Computed values

Q: What does r²SCAN give for AgAuZn$_2$ in Cm, #8?
A: The average volume of silver atoms by Bader partitioning is 17.1 Å3, the average volume of gold atoms by Bader partitioning is 20.2 Å3 and the average volume of zinc atoms by Bader partitioning is 12.5 Å3.

Q: What does r²SCAN+U give for Co3Fe4(PO4)6 in P-1?
A: The average volume of cobalt atoms by Bader partitioning is 10.2 Å3, the average volume of iron atoms by Bader partitioning is 7.7 Å3, the average volume of phosphorus atoms by Bader partitioning is 2.7 Å3 and the average volume of oxygen atoms by Bader partitioning is 13.7 Å3.

Q: What does r²SCAN give for Zr$_2$Mo$_3$Si$_4$ in P2$_1$/c, #14?
A: The average volume of zirconium atoms by Bader partitioning is 13.9 Å3, the average volume of molybdenum atoms by Bader partitioning is 15.8 Å3 and the average volume of silicon atoms by Bader partitioning is 16.4 Å3.

Q: What does r²SCAN give for ordered Mg$_{0.25}$Zn$_{0.75}$S in Pm, #6?
A: The average volume of magnesium atoms by Bader partitioning is 6.2 Å3, the average volume of zinc atoms by Bader partitioning is 13.3 Å3 and the average volume of sulfur atoms by Bader partitioning is 29.2 Å3.